DFT results

## hexagonal ScAuSi (P-6m2, No. 187), (10-10) slab, terminated by half a plane of Sc over Si
DFT (r2SCAN) results
work function: 2.97 eV